single gas-phase pair of neutral Ga and Nb atoms, lowest electronic state found, relative to the separate atoms; scalar-relativistic PBE0 (remark: not checked against measurements); interaction energy at a separation of 1.3 Å: 38.72 eV; interaction energy at a separation of 1.4 Å: 25.34 eV; interaction energy at a separation of 1.5 Å: 16.51 eV; interaction energy at a separation of 1.6 Å: 10.41 eV; interaction energy at a separation of 1.8 Å: 3.716 eV; interaction energy at a separation of 2 Å: 0.464 eV